Relaxed structures from a DFT study of the aqueous cleavage of the Si-N bond of Si(NH2)3-NH2 (a cluster model of silicon nitride) by HF2⁻; 6 further explicit waters

They can include metastable forms and fragments. Learned potentials proposed many of the starting structures.

The reactants' complex (2 F, 21 H, 4 N, 6 O and 1 Si atoms, charge -1, singlet), relaxed in B3LYP-D4 in a continuum of water:
34
pbc="F F F"
N 1.196 -0.339 1.787
Si 1.706 -0.851 0.235
N 1.654 -2.537 0.142
N 0.461 -0.107 -0.874
N 3.166 -0.133 -0.305
F 0.047 2.514 -0.38
F -1.918 -1.371 -0.571
O -3.308 0.825 -1.13
O -1.436 2.37 -2.604
O -2.117 2.12 1.099
O 2.672 2.774 -0.109
O -1.7 -0.521 1.957
O -1.166 -3.749 0.243
H 1.228 0.659 1.999
H 1.546 -0.868 2.586
H 0.779 -3.054 0.273
H 2.301 -3.034 -0.465
H 0.294 0.916 -0.673
H 0.735 -0.167 -1.862
H 3.992 -0.263 0.281
H 3.432 -0.257 -1.284
H -0.47 -0.596 -0.793
H -2.843 -0.036 -0.984
H -3.038 1.355 -0.346
H -0.839 2.5 -1.829
H -2.148 1.806 -2.231
H -1.287 2.304 0.591
H -1.969 1.231 1.497
H 2.922 1.827 -0.177
H 1.687 2.756 -0.202
H -0.716 -0.506 1.994
H -1.879 -0.878 1.054
H -1.495 -3.825 1.151
H -1.49 -2.865 -0.071

The products' complex (2 F, 21 H, 4 N, 6 O and 1 Si atoms, charge -1, singlet), relaxed in B3LYP-D4 in a continuum of water:
34
pbc="F F F"
N -2.361 1.149 -0.552
Si -1.146 -0.408 -0.82
N -0.189 -2.071 -1.194
N -1.7 -1.059 0.667
N -0.088 0.57 3.45
F 0.992 -2.063 3.121
F -2.049 -0.719 -2.178
O 0.001 2.999 -2.098
O 0.276 2.2 1.23
O 1.233 0.003 -3.498
O 2.624 0.068 -0.285
O 0.136 0.537 -1.064
O 1.904 -2.425 0.797
H -3.344 0.894 -0.414
H -2.076 1.715 0.254
H 0.294 -2.014 -2.095
H 0.539 -2.271 -0.477
H 0.319 0.966 4.3
H -0.803 -2.89 -1.241
H 1.54 -2.266 1.732
H 2.183 -0.09 -3.335
H -2.326 1.772 -1.364
H 0.043 2.083 -1.701
H -0.111 3.587 -1.337
H -1.254 -1.861 1.103
H 0.156 1.593 2.018
H -2.193 -0.502 1.359
H 0.848 0.221 -2.608
H 3.128 -0.088 -1.097
H 1.684 0.237 -0.593
H -1.089 0.466 3.635
H 0.3 -0.384 3.342
H 2.257 -1.559 0.498
H 0.27 1.61 0.444

An intermediate (2 F, 21 H, 4 N, 6 O and 1 Si atoms, charge -1, singlet), relaxed in B3LYP-D4 in a continuum of water:
34
pbc="F F F"
N 2.102 -0.125 1.813
Si 1.777 -0.434 0.116
N 0.837 0.73 -0.802
N 2.197 -1.94 -0.683
N 0.044 -1.288 0.681
F 3.251 0.329 -0.349
F -1.72 -0.775 -1.499
O -2.774 0.847 0.252
O 0.437 1.935 2.825
O 0.222 -2.191 -2.786
O -1.763 0.175 2.783
O -0.653 2.737 0.4
O -1.899 0.904 -3.513
H 3.071 0.1 2.034
H -2.423 0.215 -0.437
H -0.023 0.372 -1.222
H 1.371 1.216 -1.52
H 1.931 -2.819 -0.242
H 3.161 -2.016 -1.003
H -0.438 -0.772 1.429
H 0.167 -2.242 1.033
H -1.025 0.816 2.894
H 1.762 -0.803 2.494
H -0.035 2.066 -0.015
H 1.07 1.26 2.459
H 0.058 2.357 2.019
H -0.525 -1.704 -2.37
H 0.956 -2.101 -2.128
H -2.189 0.433 1.935
H -0.628 -1.333 -0.102
H -1.509 2.26 0.382
H -3.717 0.953 0.064
H -1.266 0.588 -4.175
H -1.826 0.253 -2.767

An intermediate (2 F, 21 H, 4 N, 6 O and 1 Si atoms, charge -1, singlet), relaxed in B3LYP-D4 in a continuum of water:
34
pbc="F F F"
N -2.653 0.643 -1.372
Si -1.587 0.676 0.019
N -1.22 2.163 0.882
N -0.053 1.046 -1.184
N -0.782 -0.815 0.507
F -2.889 0.331 1.102
F 0.515 -1.153 -2.782
O 1.934 -2.604 -1.254
O 0.928 -0.848 2.646
O 2.523 1.519 0.337
O -2.032 -1.81 -2.738
O 3.028 -1.187 0.836
O 0.949 1.938 2.644
H -2.426 1.222 -2.179
H -3.649 0.727 -1.174
H -0.817 2.93 0.345
H 0.14 2.014 2.062
H 0.823 1.212 -0.661
H -0.199 1.88 -1.76
H -0.151 -1.24 -0.172
H -1.431 -1.536 0.821
H 0.142 0.258 -1.839
H 1.357 -2.04 -1.862
H 1.356 -3.315 -0.94
H 0.247 -0.818 1.898
H 0.586 -1.483 3.292
H 2.767 0.571 0.457
H 2.048 1.746 1.169
H -2.359 -1.019 -2.243
H -1.057 -1.631 -2.797
H 2.62 -1.701 0.095
H 2.348 -1.189 1.546
H 0.98 0.98 2.854
H -1.986 2.531 1.445
